Calculated properties

Formula & Space group & Case & Functional & Remark & Surface energy [J/m2] \\
\hline
(001) Zr4Co2In5 surface & P2/m, no. 10 & - & r2SCAN & - & 1.3 \\
(01-12) ZnSiBiSb surface & R3m, no. 160 & - & r2SCAN+rVV10 & perhaps lowered by a distortion & 0.5 \\
(0001) CuNb2S4 surface & P3m1, no. 156 & - & r2SCAN+rVV10 & - & 0.2 \\
lutetium stannate (Lu2Sn2O7) & Fd-3m, no. 227 & (111) facet & r2SCAN+rVV10 & may be polar & 1.8 \\